Calculated properties

formula, symmetry, theory, result
HoCrO3, Pnma, r2SCAN+U, vibrational free energy (50 K) 68 meV/atom; vibrational free energy (100 K) 67 meV/atom; vibrational free energy (200 K) 59 meV/atom; vibrational free energy (298 K) 43 meV/atom; vibrational free energy (600 K) -39 meV/atom; vibrational free energy (1000 K) -204 meV/atom
sodalite-type Sr4Al6O12S, -, DFT (r2SCAN), mean on site force constant (Sr) 106 N/m; mean on site force constant (Al) 489 N/m; mean on site force constant (O) 284 N/m; mean on site force constant (S) 65 N/m
Sr2Ni(SeO3)3, P-1, r2SCAN+U, theoretical least direct gap 3.65 eV
alpha′-Ag3In, Pm-3m, DFT (r2SCAN), plasma energy 8.6 eV; root mean square Fermi speed 1.34 ×10⁶ m/s; states of both spins at Fermi level 0.29 per eV per atom; electron phonon coupling lambda 0.36; transport electron phonon coupling 0.36; phonon energy below which half of the transport coupling lies 8.8 meV